Calculated properties

Formula, Case, Functional, Minimum bond angle θ(O–Ti–O) [°], Maximum O-Ti-O angle [°]
gaseous TiCp(OH)3⁺, "doublet, cation of: (cyclopentadienyl)trihydroxotitanium", ωB97X-D3(BJ), 107, 113